- CrTa3Zr2 (R-3m, No. 166): PET-OMAD-S (machine-learned potential) V/N 18 Å³/atom
- HfAg3NaTe4 (P-43m, No. 215): HSE V/N 33 Å³/atom
- Mg2CaSrNa2Si2N6 (C2, No. 5): MACE-MPA-0+D3(BJ) (machine-learned potential) polycrystalline shear modulus in the Voigt-Reuss-Hill approximation 61.49 GPa, Young's modulus (Voigt–Reuss–Hill average) 155.8 GPa, polycrystalline Poisson's ratio ν (Hill average) 0.267, longitudinal wave speed c_L in a polycrystal 7.535 km s⁻¹, S-wave velocity of the polycrystalline material 4.248 km s⁻¹, Θ_D (elastic) 604.3 K
- Ni4CoY2Si3 (P-4m2, No. 115), -1% uniaxial strain along [100]: r²SCAN lattice parameter c 9.534 Å, density 6.307 g/cm3, mean NN distance 2.444 Å, shortest Y nearest-neighbour distance 2.995 Å, longest Y bond length in the first coordination shell 3.108 Å, mean strain normal to the load axis 0.274 %
- HgSiCl6 (R-3, No. 148): r²SCAN direction-averaged hole mass m_h (harmonic mean) 1.393 m_0
- HgFeCd2Te4 (Pmm2, No. 25), +0.75% uniaxial strain along [010]: BEEF-vdW net magnetic moment μ 0.0 μB/atom
- ZrHf4S10 (C2/m, No. 12), +3% shear strain between [010] and [001]: HSE06+D3(BJ) computed direct band gap 1.793 eV
- NiFeTa3 (Cmme, No. 67): GGA-PBEsol net magnetic moment μ 0.3 μB/atom
- CF4 (C2/c, No. 15): r2SCAN+D3(BJ) (remark: doubtful) direction-averaged hole mass m_h (harmonic mean) 8.466 m_0
- cubic pyrochlore Ta2Ca2O7, -0.8% uniaxial strain along [111]: r²SCAN average electron effective mass 0.70 m_0
- ScYSi (I4/mmm, No. 139): PET-OMat-S (machine-learned potential) polycrystalline shear modulus in the Voigt-Reuss-Hill approximation 46.11 GPa, Young's modulus (Voigt–Reuss–Hill average) 113.3 GPa, c11 113.2 GPa, c12 46.59 GPa, c13 39.59 GPa, c33 151.2 GPa
- ScTa3O9 (Pnma): MACE-MPA-0+D3(BJ) (machine-learned potential) polycrystalline shear modulus in the Voigt-Reuss-Hill approximation 74.02 GPa, Young's modulus (Voigt–Reuss–Hill average) 175.0 GPa, polycrystalline Poisson's ratio ν (Hill average) 0.182, longitudinal wave speed c_L in a polycrystal 4.789 km s⁻¹, S-wave velocity of the polycrystalline material 2.985 km s⁻¹, Θ_D (elastic) 437.0 K
- PdCaSi (P2_1/c, No. 14): GGA-PBEsol N(E) within ~0.4 eV of E_F 0.396 states/eV per atom, polycrystalline shear modulus in the Voigt-Reuss-Hill approximation 37.13 GPa, Young's modulus (Voigt–Reuss–Hill average) 95.47 GPa, polycrystalline Poisson's ratio ν (Hill average) 0.285, longitudinal wave speed c_L in a polycrystal 4.936 km s⁻¹, S-wave velocity of the polycrystalline material 2.705 km s⁻¹
- gahnite (Al2ZnO4): r²SCAN average electron effective mass 0.37 m_0
- InCu4Ca (F-43m, No. 216): PET-OMat-S (machine-learned potential) V/N 16 Å³/atom
- InRuMn2N (P4/mmm, No. 123): SCAN net magnetic moment μ 1.3 μB/atom
- Mn8Ge (I4/mmm, No. 139), -0.8% biaxial strain in the (001) plane: DFT-LDA N(E) within ~0.2 eV of E_F 1.233 states/eV per atom
- PbRh2Cr (I4/mmm, No. 139): rSCAN net magnetic moment μ 0.0 μB/atom
- NbMnS4 (P2/m, No. 10), on the lattice of NbWS4: r2SCAN+D3(BJ) N(E) within ~0.2 eV of E_F 0.460 states/eV per atom, spin polarization near the Fermi level 15.26 %, largest atomic spin magnetic moment 3.037 μ_B
- MgZn3O (Pm-3m, No. 221): HSEsol+SOC N(E) within ~0.2 eV of E_F 0.269 states/eV per atom, c11 73.91 GPa, c12 87.91 GPa, c44 32.39 GPa
- BaLa2Nb2O9 (I4/mmm): LAK (remark: doubtful: it includes the strain energy of another functional's geometry) E_f -3.4 eV atom⁻¹
- Cu2Ta (Immm, No. 71): GGA-PBEsol (remark: without LO-TO splitting) highest phonon wavenumber at q = 0 (without LO–TO splitting) 214 1/cm
- C3FN (P2_1/m, No. 11), at 3 GPa: rev-vdW-DF2 average electron effective mass 1.18 m_0
- RhLi5O4 (C2/m, No. 12): TM N(E) within ~0.2 eV of E_F 0.215 states/eV per atom, spin polarization near the Fermi level -99.95 %, largest atomic spin magnetic moment 1.338 μ_B
- Sn2In2Au5 (P-3m1, No. 164), at 0.5 GPa: WC (remark: doubtful) N(E) within ~0.2 eV of E_F 0.335 states/eV per atom
- VZr2HfN4 (Cm, No. 8), -0.75% uniaxial strain along [100]: HSE net magnetic moment μ 0.0 μB/atom
- Al3NiSc2 (R-3m, No. 166): WC N(E) within ~0.2 eV of E_F 0.785 states/eV per atom
- Hf4C2AsSe (P-6m2, No. 187): r²SCAN E_f -1.3 eV atom⁻¹
- NbGdSe4 (C2/c, No. 15): GGA-PBEsol density 6.490 g/cm3, mean NN distance 2.577 Å, a-axis lattice constant 7.960 Å, unit-cell parameter b 14.02 Å, lattice parameter c 6.360 Å, β (conventional cell) 125.3 deg
- TaWZrS6 (Cm): BEEF-vdW (remark: doubtful: it includes the strain energy of another functional's geometry) E_f -1.1 eV atom⁻¹
- AlCoCa2O6 (C2/m, No. 12), on the lattice of Ca2IrAlO6: HSE (remark: doubtful: the run may have ended in a false, metastable or unconverged electronic or spin state) computed E_g 0.0 eV
- Mn3MgSe2Te2 (P3m1, No. 156): PET-OMat-S (machine-learned potential) V/N 30 Å³/atom